First-principles data

Crystal	Space group	Functional	Energy of formation [eV/atom]
triclinic ReFeNi₂	P1̄	DFT (r2SCAN)	-0.03
YRhZnSi	P212121	DFT (r2SCAN)	-0.77
tetragonal CuCdO₂	I4₁/amd	r2SCAN+U	-1.00
monoclinic Y₈Si	C2/m	DFT (r2SCAN)	-0.18
triclinic ZrW₂O₇	P1̄	r2SCAN+rVV10	-2.69
Cd4AlPTe4	I-4	r2SCAN+rVV10	-0.45
monoclinic Ba₂Sb₂Te₅	P2₁	DFT (r2SCAN)	-1.01
hexagonal Pd₁₂GeSi₅	P6̄2m	DFT (PBEsol)	-0.74
orthorhombic Mn₂AlSn₃Si₃	Cmmm	DFT (r2SCAN)	-0.08
orthorhombic YFeOs	Cmcm	DFT (r2SCAN)	-0.21
monoclinic LaCo₆Si₆	C2/m	DFT (r2SCAN)	-0.27
tetragonal Fe₆NiRh₄Ga	I4̄m2	DFT (r2SCAN)	-0.27
monoclinic RbTlFeCrVO₅(PO₄)	C2/m	r2SCAN+U	-2.19
Mg2ZrO3	R-3	DFT (r2SCAN)	-2.79
MnGa3O6	C2/m	r2SCAN+U	-2.06
triclinic Y₃MnO₆	P1̄	r2SCAN+U	-3.47